Computed values

monoclinic hafnium oxide (P21/c), La-on-Hf substitution adjacent to a F-on-O substitution, charge state -2, at the O site coordinated by 3 Hf at 2.04–2.14 Å / DFT-r2SCAN / Bader charge of O (one atom 2.9 Å from the defect's centre, the higher in value of 2 sorts there) -1.28 e / Bader charge of O (one atom 3.0 Å from the defect's centre) -1.29 e / Bader charge of O (one atom 3.1 Å from the defect's centre, the lower in value of 2 sorts there) -1.39 e / Bader charge of O (one atom 3.1 Å from the defect's centre, the higher in value of 2 sorts there) -1.29 e / Bader charge of Hf (one atom 3.4 Å from the defect's centre) 2.65 e / Bader charge of O (one atom 3.6 Å from the defect's centre) -1.35 e
rock-salt magnesium oxide, Ga-on-Mg substitution adjacent to an Al-on-Mg substitution, in the q = 0 charge state / DFT-r2SCAN / Bader charge of O (mean over 2 atoms 1.5 Å from the defect's centre) -1.66 e / Bader charge of O (mean over 2 atoms 2.5 Å from the defect's centre) -1.69 e / Bader charge of O (mean over 2 atoms 2.7 Å from the defect's centre) -1.63 e / Bader charge of O (mean over 2 atoms 3.3 Å from the defect's centre) -1.69 e / Bader charge of O (mean over 2 atoms 3.5 Å from the defect's centre) -1.63 e / Bader charge of Mg (mean over 3 atoms 3.9 Å from the defect's centre) 1.68 e
α-cristobalite SiO2 (101) with silanol number αOH = 4.9 nm⁻² (single silanols), surface O atom (bonded to H and Si, and to Al of the adsorbate; donating an H bond to O; level with the adsorbate-free surface's top heavy atom) beside intact adsorbed Al(iPr)3, adsorbate coverage of 0.61 per nm² / r2SCAN on r2SCAN+rVV10 geometries / Bader charge of O (ground state) -1.55 e / Bader charge of O (with the core hole, counting its charge) -0.94 e
monoclinic zirconia, Sr-on-Zr substitution adjacent to a Nb-on-Zr substitution, charge -1, atom: O with 1 Nb at 1.84 Å, 1 Zr at 2.18 Å and 1 Sr at 2.35 Å, 1.8 Å from the defect / DFT-r2SCAN / Bader charge of O (ground state) -1.17 e / change in the Bader charge of O (from the perfect crystal) 0.13 e
hydroxylated wurtzite ZnO(10-10) with 3.0 terminal OH, 3.0 bridging OH and 3.0 H2O per nm², surface O atom (bonded to H and Zn, and to Al of the adsorbate; accepting an H bond from O; 0.1 Å above the adsorbate-free surface's top heavy atom) beside the adsorbed product of the step O-H* + AlMe3 → O-AlMe2* + CH4, adsorbate coverage of 0.75 per nm² / r2SCAN on r2SCAN+rVV10 geometries (remark: the product may have lower forms) / Bader charge of O (ground state) -1.39 e / Bader charge of O (with the core hole, counting its charge) -0.90 e
non-crystalline Al2O3 carrying 7.2 OH per nm² of surface, surface O atom (bonded to H and Al, and to Zr of the adsorbate; 0.5 Å below the adsorbate-free surface's top heavy atom) beside reacted Zr(NEtMe)4 (turned into C12H33N4Zr (with H from the slab, on O)), adsorbate coverage of 0.45 per nm² / r2SCAN on r2SCAN+rVV10 geometries (remark: one small patch, and a learned potential made the glass; the surface is metastable, as it has a lower form; other products may be lower) / Bader charge of O (ground state) -1.43 e / Bader charge of O (with the core hole, counting its charge) -0.90 e
hydroxylated (0001) slab of hexagonal La2O3 (OH coverage: 10.0 nm⁻²), surface O atom (bonded to 5 La; 3.3 Å below the adsorbate-free surface's top heavy atom) beside reacted HCOOH (split into CHO2 (on La) and H (on O)), adsorbate coverage of 0.83 per nm² / r2SCAN on r2SCAN+rVV10 geometries (remark: one of several forms of this termination; the surface is metastable, as it has a lower form; other products may be lower; a little less sure, as it converged slowly) / Bader charge of O (with the core hole, counting its charge) -0.86 e
bare GaAs(110), O atom (bonded to C; one of 2 alike) of intact adsorbed CoCp(CO)2, coverage 0.74 per nm² / r2SCAN on r2SCAN+rVV10 geometries / Bader charge of O (ground state) -1.16 e
bare In0.5Ga0.5As(110), O atom (bonded to 2 O) of intact adsorbed O3, coverage 0.69 per nm² / r2SCAN on r2SCAN+rVV10 geometries (remark: the alloy is an ordered stand-in; at best metastable, as a reacted form is lower) / Bader charge of O (ground state) -0.12 e
one oxygen atom introduced into the amorphous Ta4N5 structure, single cell, lowest-energy site, Ta neighbors at 1.95, 2.15 and 2.36 Å / DFT-r2SCAN (remark: a most stable site has a host atom moved to another place, and a lower one may have been missed; a learned potential made the glass) / Bader charge of O -1.25 e / rough partial volume of O 6.2 Å³ / largest displacement of a host atom (one of N) 2.80 Å
rutile TiO2 (P42/mnm), Au on Ti's site, charge +1, atom: O with 2 Ti at 1.98 to 2.00 Å and 1 Au at 1.99 Å, 2.0 Å from the defect / DFT-r2SCAN / Bader charge of O (ground state) -1.00 e / change in the Bader charge of O (from the perfect crystal) 0.17 e
cubic Y2O3 (Ia-3), Si on Y's site next to a vacancy of Y, charge -2, on the Y site with 6 O at 2.25 to 2.33 Å, atom: O with 1 Si at 1.64 Å and 2 Y at 2.43 to 2.46 Å, 1.6 Å from the defect / DFT-r2SCAN / Bader charge of O (ground state) -1.58 e / change in the Bader charge of O (from the perfect crystal) -0.11 e
AlN(10-10) with one OH on each surface Al atom and one H on each surface N atom, surface O atom (bonded to H and Al, and to Hf of the adsorbate; accepting an H bond from N, donating an H bond to O; level with the adsorbate-free surface's top heavy atom) beside reacted Hf(NMe2)4 (split into C6H18HfN3 (on O) and C2H7N (with H from the slab, with no bond to the surface)), adsorbate coverage of 1.08 per nm² / r2SCAN on r2SCAN+rVV10 geometries (remark: the surface is metastable, as it has a lower form; other products may be lower) / Bader charge of O (ground state) -1.46 e / Bader charge of O (with the core hole, counting its charge) -0.89 e
bare, distorted (100) surface of cubic TaN, O atom (bonded to Ru, and to Ta of the surface; one of 4 alike) of intact adsorbed RuO4, adsorbate coverage of 0.65 per nm² / r2SCAN on r2SCAN+rVV10 geometries (remark: the thin slab distorts; the surface is metastable, as it has a lower form; partly dissociated, with a bond stretched by over 18%; may be in another magnetic state; a bond of the surface opens) / Bader charge of O (ground state) -0.97 e / Bader charge of O (with the core hole, counting its charge) -0.65 e / adsorbate's gain of Bader electrons with the core hole (which overstates the charge transfer) 0.78
clean Si(111)(2×2), adatom–rest-atom model, O atom (bonded to H and C, and to Si of the surface) of intact adsorbed MeOH, adsorbate coverage of 0.65 per nm² / r2SCAN on r2SCAN+rVV10 geometries (remark: the real surface's full reconstruction is left out; less sure, as electrons probably drifted into a level that the hole pulls down) / Bader charge of O (with the core hole, counting its charge) -0.83 e / adsorbate's gain of Bader electrons with the core hole (which overstates the charge transfer) 0.27
beta-gallium oxide (C2/m), Hf-on-Ga substitution adjacent to a Be-on-Ga substitution, charge 0, on the Ga site with 6 O at 1.94 to 2.08 Å and the Ga site with 4 O at 1.84 to 1.87 Å, atom: O with 1 Be at 1.73 Å, 1 Ga at 1.97 Å and 1 Hf at 1.97 Å, 1.7 Å from the defect / DFT-r2SCAN / Bader charge of O (ground state) -1.38 e / change in the Bader charge of O (from the perfect crystal) -0.08 e
bixbyite In2O3 (Ia-3), Ga on In's site next to Zr on In's site, charge +1, on the In site with 6 O at 2.18 Å and the In site with 6 O at 2.13 to 2.23 Å / DFT-r2SCAN / Bader charge of O (one atom 0.8 Å from the defect's centre) -1.32 e / Bader charge of O (mean over 3 atoms 2.5 Å from the defect's centre) -1.31 e / Bader charge of O (one atom 2.6 Å from the defect's centre) -1.29 e / Bader charge of In (one atom 2.8 Å from the defect's centre) 1.93 e / Bader charge of O (one atom 2.9 Å from the defect's centre) -1.29 e / Bader charge of O (mean over 2 atoms 3.0 Å from the defect's centre) -1.31 e
amorphous InGaZnO4 with 6.9 OH per nm², surface O atom (bonded to Zn and Ga, and to Zr of the adsorbate; 0.5 Å below the adsorbate-free surface's top heavy atom) beside the adsorbed product of the step O-Zr(C5H5)(NMe2)2* + H2O → O-Zr(C5H5)(NMe2)(OH)* + HNMe2 (earlier: ZrCp(NMe2)3 binds at O-H and loses NMe2 as HNMe2), coverage 0.86 per nm² / r2SCAN on r2SCAN+rVV10 geometries (remark: one small patch, and a learned potential made the glass; the surface is metastable, as it has a lower form; the product may have lower forms) / Bader charge of O (ground state) -1.28 e / Bader charge of O (with the core hole, counting its charge) -0.80 e
bare Cu(111), O atom (bonded to C and Ge, and to Cu of the surface; O-C 1.42 Å, O-Ge 2.03 Å, O-surface Cu 1.99 Å; one of 2 alike) of intact adsorbed Ge(OMe)4, coverage 1.14 per nm² / r2SCAN on r2SCAN+rVV10 geometries (remark: at best metastable, as a reacted form is lower) / Bader charge of O (ground state) -1.17 e / Bader charge of O (with the core hole, counting its charge) -0.74 e / adsorbate's gain of Bader electrons with the core hole (which overstates the charge transfer) 0.60
one oxygen atom introduced into the amorphous W4N structure, most stable site in one supercell, with W atoms at 2.07, 2.11, 2.11 and 2.23 Å / DFT-r2SCAN (remark: a most stable site has a host atom moved to another place, and a lower one may have been missed; a learned potential made the glass) / Bader charge of O -1.20 e / rough partial volume of O 8.9 Å³ / largest displacement of a host atom (one of N) 2.82 Å
alpha-quartz GeO2 (P3121), Hf on Ge's site next to interstitial H, charge +1 / DFT-r2SCAN / Bader charge of O (one atom 0.9 Å from the defect's centre) -1.34 e / Bader charge of O (one atom 2.3 Å from the defect's centre) -1.24 e / Bader charge of Ge (one atom 2.6 Å from the defect's centre) 2.50 e / Bader charge of O (mean over 4 atoms 2.9 Å from the defect's centre) -1.26 e / Bader charge of O (one atom 3.0 Å from the defect's centre) -1.27 e / Bader charge of O (one atom 3.2 Å from the defect's centre) -1.24 e